Computed values

Compound & Symmetry & System & Method & Remark & Result \\
\hline
monoclinic arsenic tritelluride & - & antimony dopant on an arsenic site, on the 4i site with 3 Te neighbours at a mean 2.67 Å & hybrid DFT (HSE06) & - & distance between Sb and its nearest neighbor Te in the 0 charge state 2.78 Å; displacement of Sb from the lattice site in charge state 0 0.22 Å \\
TiN(111), with a full layer of O in the places of the next N, and H on one O in three & - & C atom (bonded to 2 C and O) of intact adsorbed hexafluoroacetylacetone (enol), coverage 1.08 per nm² & r2SCAN ΔSCF on r2SCAN+rVV10 geometries & its lab check passed, but had no case like this; an idealized termination; a bond of the surface opens & C 1s XPS peak position on a Fermi-referenced binding-energy scale calibrated with one measured line 286.12 eV \\
elementary step RhCl(PF$_{3}$)* → RhCl* + PF$_{3}$* over Rh(111) in the presence of 2.0 preadsorbed CN species per nm² & - & 1.01 nm² cell & optB88-vdW//rev-vdW-DF2 & the same calculation in rev-vdW-DF2 missed its lab check on clean surfaces' barriers; the barrier may be too high, as the path starts above the reactants' lowest state & energy barrier for the surface reaction from the adsorbed initial state 1.25 eV; reverse activation barrier from the separately adsorbed products 1.64 eV; coverage-induced shift of the transition-state energy from its clean-surface value, both relative to the gas phase 0.15 eV \\
C impurity at the hcp Ru (10-11)[1-210] symmetric tilt GB & - & interstitial, 1.52 solute atoms per nm² & DFT (r2SCAN) & - & minimum C-Ru distance 1.99 Å; Bader charge q$_{B}$ of the C impurity -0.85 e; additional expansion perpendicular to the boundary plane vs. the clean boundary 0.06 Å \\
interstitial O in a stack of monoclinic HfO2(010) between TiN(001) electrodes & - & 2.1 Å from the electrode's outer plane at interface 1, 9.4×10¹³ per cm² & LAK & one site in one model; the defect moves or rebonds away from this site; includes another atom's leaving its site; includes a wider rearrangement of the stack; not checked against measurements & E$_{form}$ (E$_{F}$ = electrode Fermi level, μ referenced to molecular O$_{2}$) -6.54 eV \\
hydroxylated α-Al$_{2}$O$_{3}$(0001) with a bridging OH density of 15.3 nm⁻² & - & band of the bend of OH bonded to two Al (mixed with the Al-O stretch of OH bonded to two Al; the 5th highest in wavenumber of 5 such; 2 modes per cell) at the reacting site after the step O-H* + MoCl5 → O-MoCl4* + HCl, 1.4 nm² cell & r2SCAN+rVV10 & the product may have lower forms; less sure, as it couples to atoms that were held & contribution of the assigned motion to the band 50 % \\
diamond cubic Si & Fd-3m & Fe on Si's site, charge 0, spin 2, about Cs symmetry, nucleus: Si with 4 Si at 2.35 to 2.36 Å, 5.94 Å from the atom with the most spin, mean of 2 alike & hybrid DFT (HSE06) & - & spin density integrated over the atom's Voronoi cell 0.018 electrons; site-projected net spin of s character (PAW sphere) 0.002 electrons; PAW-sphere p spin population of the atom 0.007 electrons; integrated d spin density inside the atomic PAW sphere 0.001 electrons \\
Ti5Si3 & P63/mcm & - & r2SCAN + Boltzmann transport & this method missed its lab check & λ$_{a}$ at 295 K, electron mean free path from (ρλ)_a/ρ$_{ph}$,a 4.42 nm; c-axis electron mean free path at 295 K, ρλ/ρ$_{ph}$ 5.36 nm; current-weighted electron MFP along a at 295 K 4.62 nm; electron mean free path along [001], weighted by contribution to the current, at 295 K 5.61 nm \\